Computed values

We ran r²SCAN on Ba6Se4S (space group C2/m) (+2% biaxial strain in the (100) plane) and found that its atomic volume is 40 A^3/atom.

We ran r2SCAN+rVV10 on TiCoSi (space group F-43m) and found that its atomic volume is 14 A^3/atom.